DFT results

otherwise H-terminated Si(001)-(2×1) with rebonded SB steps, reaction GeH3SiH3(g) → GeH3* + SiH3* (dissociative adsorption) at two neighbouring rebonded atoms at a step's foot (bare Si and bare Si), A = 4.73 nm² per surface cell by r2SCAN+rVV10 (remark: this method missed its lab check on barriers; other bonds change too; the product isn't quite the equation's) -> reverse activation barrier Ea(rev) 1.12 eV
α-cristobalite SiO2(101) with 4.9 single Si-OH groups per nm², etch step (*NH)(*O)2SiF + H(g) → (*O)2SiHF + *NH• (H• breaking the Si-N back bond, from the Si side; NH in place of one of the site's O neighbours), surface area of 1.63 nm² per cell by ωB97M-V//r2SCAN+rVV10 (remark: r2SCAN+rVV10 missed its lab check on barriers; semilocal DFT tends to lower or remove radicals' barriers; the product is barely a minimum; the saddle may be that of another motion) -> barrier height for the reverse reaction 0.00 eV